RuBr3 (space group P63/mcm) by r2SCAN+rVV10 => CIE 1976 lightness 59, a* coordinate in CIELAB color space -1, CIE 1976 b* coordinate -2, CIE 1976 a,b chroma 2
PbSnIBr3 (space group Cmcm, No. 63) by HSE06 => computed band-gap energy 2.32 eV
FeCo6Ga (space group P-6m2, No. 187) by r2SCAN => small-sphere absorption in water over the 400–700 nm range 12 μm²/μm³, small-sphere absorption in water over the 700–1350 nm range 4.2 μm²/μm³
O3-type NaCrS2 (space group R-3m, No. 166) by r2SCAN shifted to the HSE06 gap => computed E_onset − Eg 0.50 eV, direct absorption onset at α = 10 μm⁻¹ 2.97 eV, 589 nm absorption coefficient due to k-conserving transitions 0.00 per μm, η_max of an ideal 0.5 μm thick solar cell (direct transitions only) 5.1 %